{"formula": "Z phase (NbCrN)", "case": "biaxial ε_∥ = -1%, (001) plane", "xc": "DFT-PBE", "strain component in the direction normal to (001) [%]": 0.568}
{"formula": "ordered InGa0.5Al0.5S3", "sg": "No. 8", "xc": "DFT-PBE", "average electron effective mass [m₀]": 0.45}